| Crystal | Space group | System | Method | Remark | Result |
|---|---|---|---|---|---|
| monoclinic CoNiSi4 (100) | C2/m | 6.2 Å film | GGA-PBE | doubtful | density of states within about 0.2 eV of the Fermi level 0.228 states/eV per atom |
| TaMo | - | (010) film, about 14 Å thick ({110} on the underlying cubic axes) | GGA-PBE | - | density of states within about 0.2 eV of the Fermi level 0.764 states/eV per atom |
| tetragonal PtCdSb3 | I4mm | 2D slab, 3 layers | LDA (VWN) | - | density of states within about 0.2 eV of the Fermi level 0.521 states/eV per atom |
| monoclinic HfNiGeSi | P21/m | - | DFT-LDA | - | density of states within about 0.2 eV of the Fermi level 0.467 states/eV per atom |
| CrFeSeTe | P3m1 | (11-20) surface, 3.9 Å film | GGA-PBEsol | - | density of states within about 0.2 eV of the Fermi level 1.140 states/eV per atom; spin polarisation near the Fermi level -29.41 %; largest spin moment on one atom 2.467 μB |
| rhombohedral Co2Ni3Cu2 (11-20) | R3m | 3.7 Å film | GGA-PBE | - | density of states within about 0.2 eV of the Fermi level 1.307 states/eV per atom; spin polarisation near the Fermi level -74.90 %; largest spin moment on one atom 1.964 μB |
| Ti | Fm-3m | (001) surface, 18.3 Å film | GGA-PBEsol | - | density of states within about 0.2 eV of the Fermi level 1.842 states/eV per atom |
| tetragonal LuNi4P2 (001) | P42/mnm | 7.1 Å film | r²SCAN | - | density of states within about 0.2 eV of the Fermi level 0.819 states/eV per atom |
| hexagonal Re3N (11-20) | P-6m2 | 4.2 Å film | DFT-LDA | - | density of states within about 0.2 eV of the Fermi level 1.114 states/eV per atom |
| TaW | - | (100)-oriented film, about 11 Å thick, with Al for the outermost W | GGA-PBEsol | - | density of states within about 0.2 eV of the Fermi level 0.675 states/eV per atom |
| Ta2VN3 | P-62m | - | DFT-LDA | - | density of states within about 0.2 eV of the Fermi level 0.211 states/eV per atom |
| CrSi | P213 | (001) surface, 6.8 Å film | GGA-PBE | doubtful | density of states within about 0.2 eV of the Fermi level 0.889 states/eV per atom |
| NiSb2 | Pnnm | (010) surface, 12.6 Å film | DFT-LDA | - | density of states within about 0.2 eV of the Fermi level 0.523 states/eV per atom |
| tetragonal Co2PtNiAl4 (110) | P4/mmm | 9.9 Å film | GGA-PBEsol | - | density of states within about 0.2 eV of the Fermi level 0.593 states/eV per atom |
| HfTaNbC3 | Imm2 | (010) surface, 4.5 Å film | GGA-PBEsol | - | density of states within about 0.2 eV of the Fermi level 0.387 states/eV per atom |
| rutile VO2 | P42/mnm | (100) surface, 6.8 Å film | GGA-PBEsol | - | density of states within about 0.2 eV of the Fermi level 0.429 states/eV per atom; spin polarisation near the Fermi level 76.69 %; largest spin moment on one atom 1.057 μB |